compound, case, method, remark, result
amorphous InGaZnO4 quenched at 270 K/ps, "Ga atom (bonded to 4 O; to 5 O without the defect; 2.14 Å from the defect) at an O vacancy (charge 0; the missing O was bonded to 1 In and 2 Ga; nearest metals Ga at 1.7 Å, In at 2.0 Å, Ga at 2.1 Å, Ga at 3.0 Å and Zn at 3.3 Å)", r²SCAN, such values missed their lab check; a learned potential made the glass, C_Q(⁷¹Ga) 37.0 MHz; asymmetry ηQ of the quadrupole coupling tensor 0.81
"Si-C bond breaking by acid hydrolysis (H3O⁺, aqueous) in the SiF3-CH3 cluster model of a low-dielectric-constant organosilicate", "3 further explicit waters, etchant at 1 mol/L, associative path", ωB97M-V/C-PCM//B3LYP-D4, "this method missed its lab check; in ωB97M-V/SMD it lies below a neighboring minimum, so is no barrier from that side; probably too high, as the hydronium must stay beside the bond", "relative Gibbs energy of TS3 (Si-O scission, 25 °C, separated reactants = 0) 113.3 kJ mol⁻¹"
amorphous SiO2 with a surface fluorine density of 4.1 nm⁻², "Hf atom (bonded to 4 Cl, and to F of the surface) of intact adsorbed HfCl4, coverage 0.69 per nm²", PBEsol ΔSCF on r2SCAN+rVV10 geometries, "not checked against measurements; one small patch, and a learned potential made the glass; the surface is metastable, as it has a lower form; less sure for a transition metal in a compound", Hf 4f7/2 chemical shift referenced to the hafnium atom bonded to 4 Cl in the free HfCl4 molecule -0.68 eV
gas-phase reaction Ta(NtBu)H(NMe2)2 → Ta(NtBu)(NMe2) + HNMe2, -, transition-state theory on ωB97M(2)//PBE0-D3(BJ), not checked against measurements; the saddle lies below the separated products, log10 k∞ (s⁻¹) at 200 °C -18.6; log10 k∞ (s⁻¹) at 300 °C -12.1; log10 k∞ (s⁻¹) at 400 °C -7.6